DFT results

* Ni2Gd (Fd-3m): TM density of electronic states g(E) within roughly 0.4 eV on either side of the Fermi level 0.666 states/eV per atom, spin polarisation in the vicinity of the Fermi level 5.41 %, largest on-site spin moment 6.817 μB
* MoAl5 (R-3c), Ag substituting for Mo, 12.5% Ag: r2SCAN+D3(BJ) density of electronic states g(E) within roughly 0.4 eV on either side of the Fermi level 0.291 states/eV per atom